{"formula": "InGa4AlAs6", "sg": "No. 156", "case": "neutral vacant arsenic site (site 1 of 6), 36-atom host supercell, chemical potentials taken from the elemental phases", "xc": "PET-OMat-S (machine-learned potential)", "E_f [eV]": 3.0}
{"formula": "rhombohedral GeSe", "case": "neutral interstitial copper, selenium-rich, 32 atoms/cell", "xc": "DFT-LDA", "remark": "doubtful: it includes the strain energy of another functional's geometry", "E_f [eV]": 1.3}
{"formula": "GaAlN2", "sg": "Cm", "case": "neutral Ga vacancy (site 2 of 3), 24-atom cell, from the pure elements", "xc": "DFT (PBE)", "remark": "doubtful: it includes the strain energy of another functional's geometry", "E_f [eV]": 7.2}
{"formula": "RbZn4As3", "sg": "No. 123", "case": "neutral vacant zinc site, 32-atom host supercell, chemical potentials taken from the elemental phases", "xc": "DFT (r2SCAN)", "remark": "doubtful", "E_f [eV]": 1.1}
{"formula": "rutile-type IrO2", "case": "neutral vacant iridium site, iridium-rich, 24 atoms/cell", "xc": "MACE-MPA-0 (machine-learned potential)", "E_f [eV]": 2.8}
{"formula": "W2SSeTe2", "sg": "P3m1", "case": "neutral Te-on-W antisite (next to 3 S and 3 Te), 24-atom cell, from the pure elements", "xc": "PET-MAD-S 1.6 (machine-learned potential)", "remark": "doubtful: it includes the strain energy of another functional's geometry", "E_f [eV]": 4.3}
{"formula": "Ti2HfCN2", "sg": "I4/mmm", "case": "neutral Hf-on-Ti antisite, 30-atom cell, from the pure elements", "xc": "DFT (PBE)", "remark": "doubtful: it includes the strain energy of another functional's geometry", "E_f [eV]": -0.1}
{"formula": "RuCuAl4", "sg": "R-3m", "case": "neutral Cu vacancy, 24-atom cell, from the pure elements", "xc": "DFT (PBEsol)", "E_f [eV]": 1.1}